{"formula": "AuGaS₂", "sg": "R3̄m, No. 166", "case": "sulfur-site oxygen, 1 in 14", "xc": "r2SCAN meta-GGA", "lattice constant a [Å]": 3.561, "lattice constant c [Å]": 21.31, "mean distance from the doped site to its 4 nearest neighbours [Å]": 2.118, "change in volume per atom [%]": -3.289}
{"formula": "Y₃GaN", "sg": "R3̄m, No. 166", "xc": "r2SCAN meta-GGA", "lattice constant a [Å]": 6.699, "lattice constant c [Å]": 8.203}
{"formula": "LaGaAl", "sg": "P6₃/mmc, No. 194", "xc": "r2SCAN meta-GGA", "lattice constant a [Å]": 4.354, "lattice constant c [Å]": 9.035}
{"formula": "Fe₂CoSn", "sg": "F4̄3m, No. 216", "xc": "DFT (PBEsol)", "lattice constant a [Å]": 5.889}